At the HSE06 level, Tm6MnGe2S14 (P3) (remark: 4f levels left out) shows a calculated direct gap E$_g$^dir of 2.41 eV.
According to r2SCAN, SrLaO$_2$(O$_2$) (#8) has an incompressibility of 67 GPa.
At the r2SCAN+rVV10 level, Ba$_2$Rh$_2$Sn (#71) shows an average volume per atom of 26.3 Å^3/atom.
At the r2SCAN, for the best-conducting or the mean polarisation level, Zr$_3$In (#221) (remark: above a zero of ε1 at 0.58 eV that is too damped to count) shows an energy of the lowest-lying plasmon mode for the most conducting or the mean polarization of 15.78 eV.
At the r2SCAN level, GdMg$_2$Cu (#63) shows an incompressibility of 55 GPa.
At the phonons at Γ and the response to a field (r2SCAN) level, Zn2PBr (I-42d) shows a relative permittivity ε$_r$ (static, AMSET input) of 12.8 and an effective POP energy of 17 meV.
At the r2SCAN level, ScNiCu (Cmcm) shows an unscreened plasma frequency ω$_p$ from the r²SCAN functional of 4.33 eV, a line resistivity at 8 nm linewidth and 300 K (square cross-section, r2SCAN) of 28.9 μΩ cm, a ρ$_{ph}$(77 K) from Ziman's formula with r2SCAN of 3.14 μΩ cm, a τ$_{Drude}$ (300 K, r2SCAN) of 12.8 fs, a phonon-limited (1/ρ)(dρ/dT) at T = 300 K from r2SCAN of 0.363 % per K and a ρ$_{max}$/ρ$_{min}$ over crystal directions of 1.46.
According to r2SCAN+rVV10, PdSe2 (C2/c) has an E$_{form}$ of -0.33 eV per atom.
According to r2SCAN, with independent particles, Y$_5$Sc$_4$GaGe$_3$ (#8) (gap: HSE06, wavelength: 193, period: 100, width: 30, height: 150) has a thin-film refractive index (n) at λ = 193 nm of 1.58 and an imaginary part of the film's refractive index at 193 nm of 2.17.
According to Boltzmann equation in r2SCAN, beta-Si3N4 (P63/m) (temperature: 300) has a r²SCAN-calculated mean κ$_{ph}$ at 300 K of 194.2 W m⁻¹ K⁻¹, a smallest eigenvalue of the κ$_L$ tensor at 300 K (r2SCAN-BTE) of 133.00 W m⁻¹ K⁻¹, a κ$_L$ anisotropy (max/min) at 300 K from the r²SCAN phonon BTE of 2.38, an average relative linewidth ⟨Γ/ω⟩ at 300 K from the r2SCAN phonon Boltzmann equation of 0.18 % and a Wigner coherence term as a fraction of the total lattice thermal conductivity at 300 K (r2SCAN, Boltzmann transport) of 0.10 %. Measurements on it find a thermal conductivity of 30 W/(m K) (β, ceramic, 298 K, hot-pressed).
According to r2SCAN+U, Nb$_2$MoO$_6$ (#13) has an E$_{form}$ of -2.63 eV per atom.
According to r2SCANh, LiSO3Cl (C2/m) has a calculated direct gap E$_g$^dir of 6.44 eV, a density ρ of 1.97 g cm⁻³ and an energy relative to competing phases of -25 meV atom⁻¹.
At the r2SCAN level, K$_2$Zn$_3$SiAs$_4$ (#72) shows a density ρ of 4.26 g cm⁻³, an energy relative to competing phases of 8 meV atom⁻¹ and an atomization energy per atom of 2.69 eV per atom.
At the r2SCAN+rVV10 level, sylvanite AgAuTe$_4$ shows a net magnetization of 0.00 Bohr magnetons per atom.
At the r2SCAN+D4 level, As$_2$Te$_2$Se(0001) (#166) shows an ionization energy of 4.95 eV.
According to r2SCAN+rVV10, Li$_5$PSe$_4$Cl$_2$(010) (#38) has an ionization energy of 5.97 eV.